| Formula | Space group | Method | Result |
|---|---|---|---|
| rhombohedral NaIn<sub>2</sub>AcBr<sub>6</sub> | R3, No. 146 | r2SCAN+rVV10 shifted to the HSE06 gap | RI at 589 nm (polarization ⊥ c) 2.03; refractive index along the c axis at 589 nm 2.00 |
| orthorhombic C<sub>4</sub>H<sub>7</sub>NO<sub>5</sub> | P2<sub>1</sub>2<sub>1</sub>2<sub>1</sub>, No. 19 | r2SCAN+rVV10 shifted to the HSE06 gap | n (E ∥ a, λ = 589 nm) 1.61; index of refraction for b-polarized light (589 nm) 1.61; refractive index along the c axis at 589 nm 1.65 |
| K2AlCl4F | P4/mmm | r2SCAN+rVV10 shifted to the HSE06 gap | RI at 589 nm (polarization ⊥ c) 1.63; refractive index along the c axis at 589 nm 1.57 |
| Ra2CuHgO4 | P4/mmm | r2SCAN shifted to the HSE06 gap | RI at 589 nm (polarization ⊥ c) 2.51; refractive index along the c axis at 589 nm 2.23 |